| formula | symmetry | theory | real permittivity ε′ at 633 nm | imaginary part of the dielectric function at 633 nm |
|---|---|---|---|---|
| Ca$_{2}$Cu$_{5}$Zn$_{12}$ | No. 166 | DFT-r2SCAN | -19 | 12 |
| Au$_{4}$In$_{3}$Sn | No. 25 | DFT-r2SCAN | -27 | 24 |
| La2PdGe3 | Fmmm | DFT-r2SCAN | 3.7 | 17 |
| Ta$_{2}$CrCo$_{3}$ | No. 166 | DFT-r2SCAN | 0.48 | 32 |
| Ca$_{2}$Cu$_{3}$Al$_{5}$ | No. 72 | DFT-r2SCAN | -11 | 12 |
| Sr3Mg3Al8 | Immm | DFT-r2SCAN | -0.84 | 31 |
| EuZn | No. 221 | DFT-r2SCAN | -3.3 | 11 |
| Zr2Rh5AlB2 | P4/mbm | DFT-r2SCAN | 3.3 | 21 |
| TiMoP2 | Imm2 | DFT-r2SCAN | 13 | 27 |
| SrCu$_{2}$OSe | No. 63 | DFT-r2SCAN | 10 | 3.9 |
| NaNbB$_{4}$ | No. 191 | DFT-r2SCAN | 5.0 | 15 |
| NbRu2Cu | P4/mmm | DFT-r2SCAN | 10 | 41 |